compound & symmetry & case & method & result \\
\hline
La$_2$Rh$_3$Ag & R$\bar{3}$m & - & vdW-DF3-opt1 & D(E) averaged from about 0.2 eV below to about 0.2 eV above E$_F$ 0.627 states/eV per atom \\
WCo$_7$ & Fm$\bar{3}$m & (001)-plane biaxial strain: +2% & DFT-LDA & D(E) averaged from about 0.2 eV below to about 0.2 eV above E$_F$ 1.176 states/eV per atom; spin polarization around the Fermi energy -27.67 %; maximum atom-resolved spin moment 1.645 Bohr magnetons; MCA energy (positive for easy-axis anisotropy) -0.062 meV atom⁻¹; K$_u$ -0.938 MJ/m³; μ$_{orb}$ of the most magnetic element 0.047 Bohr magnetons \\